Computed values

5-layer stack of InSe in AbbA BccB AbbA BccB CaaC stacking, atomic planes listed from the bottom, A/B/C for anions and a/b/c for cations
functional: optB86b-vdW
remark: not checked against measurements; sensitive to the choice of valence shells
out-of-plane distance between the interfacial atomic planes of layers 1 and 2 from the bottom: 3.010 angstrom
out-of-plane distance between the interfacial atomic planes of layers 2 and 3 from the bottom: 3.008 angstrom
out-of-plane distance between the interfacial atomic planes of layers 3 and 4 from the bottom: 3.009 angstrom
out-of-plane distance between the interfacial atomic planes of layers 4 and 5 from the bottom: 3.011 angstrom

a 5-layer stack of H-MoTe2 in AbA CaC BcB CaC AbA stacking, sites lettered from the bottom, anions in capitals
functional: optB86b-vdW
remark: not checked against measurements; sensitive to the choice of valence shells
out-of-plane distance between the interfacial atomic planes of layers 1 and 2 from the bottom: 3.447 angstrom
out-of-plane distance between the interfacial atomic planes of layers 2 and 3 from the bottom: 3.450 angstrom
out-of-plane distance between the interfacial atomic planes of layers 3 and 4 from the bottom: 3.450 angstrom
out-of-plane distance between the interfacial atomic planes of layers 4 and 5 from the bottom: 3.447 angstrom

a 6-layer stack of WS2 in AbA CaC AbA CaC AbA BcB stacking, sites lettered from the bottom, anions in capitals
functional: DFT-LDA
remark: not checked against measurements
out-of-plane distance between the interfacial atomic planes of layers 1 and 2 from the bottom: 2.936 angstrom
out-of-plane distance between the interfacial atomic planes of layers 2 and 3 from the bottom: 2.942 angstrom
out-of-plane distance between the interfacial atomic planes of layers 3 and 4 from the bottom: 2.944 angstrom
out-of-plane distance between the interfacial atomic planes of layers 4 and 5 from the bottom: 2.942 angstrom
out-of-plane distance between the interfacial atomic planes of layers 5 and 6 from the bottom: 2.934 angstrom